Q: What does r²SCAN give for monoclinic ZrBa2Li2Se4S (#8)?
A: The electron effective mass m* is 0.56 m0.

Q: What does PBEsol+U give for orthorhombic TiBa2OS3 (#71) (remark: doubtful)?
A: The electron effective mass m* is 0.76 m0.

Task: estimate the r²SCAN result for monoclinic Cu3GaLa2O6 (#12) (remark: doubtful).
Answer: electron effective mass m* 0.83 m0

Task: estimate the HSE06 result for Sr4SnTe5 (I4/mmm).
Answer: electron effective mass m* 0.17 m0

Q: What does r2SCAN+D3(BJ)-ATM give for trigonal Mg3SSe2 (#156)?
A: The electron effective mass m* is 0.24 m0.

Q: What does PBEsol give for monoclinic GeSSe (#9)?
A: The electron effective mass m* is 0.71 m0.

Task: estimate the HSE06 result for Ga3Al3B2P8 (R3m).
Answer: electron effective mass m* 0.29 m0

Q: What does optPBE-vdW give for Sr3Al2O6 (I4/mmm)?
A: The electron effective mass m* is 0.54 m0.